Computed values

WTaGeSi₃ [Cm] by PBEsol -> density of states within about 0.2 eV of the Fermi level 0.236 states/eV per atom, shear modulus (Hill average) 163.4 GPa, Young's modulus (Hill average) 386.3 GPa, Drude plasma energy (mean over directions) 4.249 eV, resistivity times mean free path, ρλ (mean over directions) 18.35 10⁻¹⁶ Ω m², Poisson's ratio (Hill average) 0.182
V2TaSn [Cmcm] by r2SCAN -> density of states within about 0.2 eV of the Fermi level 0.770 states/eV per atom
RbVSe₂ [I4̄m2] by r2SCAN -> density of states within about 0.2 eV of the Fermi level 0.287 states/eV per atom, mean Fermi velocity 2.886 10⁵ m/s, spin polarisation near the Fermi level 100 %, shear modulus (Hill average) 15.85 GPa, Young's modulus (Hill average) 41.00 GPa, elastic constant C11 64.59 GPa
MgSrRh4 [F-43m] by r2SCAN+rVV10 -> density of states within about 0.2 eV of the Fermi level 1.027 states/eV per atom
LiRhIn₂ [Fm3̄m] by GAM -> density of states within about 0.2 eV of the Fermi level 0.398 states/eV per atom, mean Fermi velocity 8.494 10⁵ m/s
SrCd₂Si₂ [I4/mmm] by PBEsol -> density of states within about 0.2 eV of the Fermi level 0.290 states/eV per atom, Drude plasma energy (mean over directions) 3.858 eV, Drude plasma energy (in the basal plane) 4.082 eV, Drude plasma energy (along c) 3.365 eV, resistivity times mean free path, ρλ (mean over directions) 26.11 10⁻¹⁶ Ω m², resistivity times mean free path, ρλ (in the basal plane) 24.82 10⁻¹⁶ Ω m²
Sn₃Si₇ [I4̄m2] by r2SCAN+rVV10 -> density of states within about 0.2 eV of the Fermi level 0.121 states/eV per atom
Rb₂RuBr₆ [Fm3̄m] by LDA -> density of states within about 0.2 eV of the Fermi level 0.638 states/eV per atom, spin polarisation near the Fermi level -98.65 %, largest spin moment on one atom 1.350 μB